With GGA-PBEsol, we obtain for cubic Sc₂BeZn (Fm3̄m) a logarithmic mean energy of the phonons that couple of 21.1 meV, a London penetration depth without defects of 54 nm, a coherence length without defects of 1090 nm and a product of λ and the phonons' mean square energy of 327 meV².
Calculations on Na2PdH2 (I4/mmm) with GGA-PBEsol yield a logarithmic mean energy of the phonons that couple of 29.3 meV and a product of λ and the phonons' mean square energy of 525 meV².
Calculations on tetragonal Mg₂PdSi₂ (I4₁/amd) with GGA-PBEsol yield a logarithmic mean energy of the phonons that couple of 14.4 meV, a London penetration depth without defects of 73 nm, a coherence length without defects of 200 nm, a spread of the superconducting gap over the Fermi surface of 47 % and a product of λ and the phonons' mean square energy of 236 meV².
With GGA-PBEsol, we obtain for cubic Sc₃AlB (Pm3̄m) a logarithmic mean energy of the phonons that couple of 21.5 meV, a London penetration depth without defects of 104 nm, a coherence length without defects of 20 nm, a spread of the superconducting gap over the Fermi surface of 51 % and a product of λ and the phonons' mean square energy of 682 meV².
Calculations on ScCu2Al (Fm-3m) with r²SCAN yield a logarithmic mean energy of the phonons that couple of 15.3 meV and a product of λ and the phonons' mean square energy in r2SCAN of 131 meV².
With GGA-PBEsol, we obtain for rhombohedral Pb₆Sn (R3̄m) a logarithmic mean energy of the phonons that couple of 5.3 meV, a London penetration depth without defects of 34 nm, a coherence length without defects of 142 nm, a spread of the superconducting gap over the Fermi surface of 42 % and a product of λ and the phonons' mean square energy of 46 meV².
Calculations on orthorhombic Ti₂Cu₂SiP (Pmc2₁) with r²SCAN yield a logarithmic mean energy of the phonons that couple of 25.2 meV and a product of λ and the phonons' mean square energy in r2SCAN of 252 meV².
With GGA-PBEsol, we obtain for cubic SrYIr₄ (F4̄3m) a logarithmic mean energy of the phonons that couple of 9.7 meV, a London penetration depth without defects of 92 nm, a coherence length without defects of 10 nm, a spread of the superconducting gap over the Fermi surface of 24 % and a product of λ and the phonons' mean square energy of 168 meV².
With GGA-PBEsol, we obtain for tetragonal HfZr₂Zn (P4/mmm) a logarithmic mean energy of the phonons that couple of 11.4 meV, a London penetration depth without defects of 58 nm, a coherence length without defects of 67 nm, a spread of the superconducting gap over the Fermi surface of 25 % and a product of λ and the phonons' mean square energy of 155 meV².
Calculations on SiP (Fm-3m) with GGA-PBEsol yield a logarithmic mean energy of the phonons that couple of 26.9 meV, a London penetration depth without defects of 24 nm, a coherence length without defects of 308 nm, a spread of the superconducting gap over the Fermi surface of 29 % and a product of λ and the phonons' mean square energy of 484 meV².
With GGA-PBEsol, we obtain for rhombohedral LuScS₂ (R3̄m) a logarithmic mean energy of the phonons that couple of 14.8 meV, a London penetration depth without defects of 39 nm, a coherence length without defects of 127 nm, a spread of the superconducting gap over the Fermi surface of 61 % and a product of λ and the phonons' mean square energy of 270 meV².
Calculations on cubic CaRhH₃ (Pm3̄m) with GGA-PBEsol yield a logarithmic mean energy of the phonons that couple of 68.3 meV and a product of λ and the phonons' mean square energy of 1732 meV².